* the aqueous conversion of [Ru(C5H7O2)(OH)3(H2O)] (octahedral, triplet, ligand bound by 2 carbonyl O) to [Ru(C5H7O2)(OH)3(H2O)] (octahedral, singlet, ligand bound by 2 carbonyl O), ligand, in any protonation state: acetylacetonate: LC-ωPBE-D3(BJ)/SMD//B3LYP-D4 with no outer waters (remark: not checked against measurements) Gibbs energy change under standard-state conditions at 25 °C 36.0 kJ mol⁻¹
* aqueous conversion of [Ge(C2H4O2)(OH)3]⁻ (trigonal bipyramidal, singlet, ligand bound by 2 alcohol O) to [Ge(C2H5O2)(OH)4]⁻ (trigonal bipyramidal, singlet, ligand bound by 1 alcohol O, protonated at alcohol O), balanced by liquid water; ligand, in any protonation state: ethylene glycol: ωB97M-V/SMD//B3LYP-D4 with no outer waters (remark: not checked against measurements) Gibbs energy change under standard-state conditions at 25 °C 25.9 kJ mol⁻¹
* aqueous conversion of [Y(C2H3O2)2(H2O)5]⁺ (tricapped trigonal prismatic, singlet, ligand bound by 4 carboxyl O) to [Y(C2H3O2)2(H2O)4]⁺ (dodecahedral, singlet, ligand bound by 4 carboxyl O), balanced by liquid water; ligand, in any protonation state: acetate: PBE0-D3(BJ)/SMD//B3LYP-D4 with no outer waters (remark: not checked against measurements) Gibbs energy change under standard-state conditions at 25 °C -6.8 kJ mol⁻¹
* aqueous conversion of [Sr(C3H2O4)(OH)(H2O)5]⁻ (roughly dodecahedral, singlet, ligand bound by 2 carboxyl O) to [Sr(C3H2O4)(OH)(H2O)4]⁻ (capped trigonal prismatic, singlet, ligand bound by 2 carboxyl O), balanced by liquid water; ligand, in any protonation state: malonate: ωB97M-V/SMD//B3LYP-D4 with no outer waters (remark: not checked against measurements) Gibbs energy change under standard-state conditions at 25 °C -9.7 kJ mol⁻¹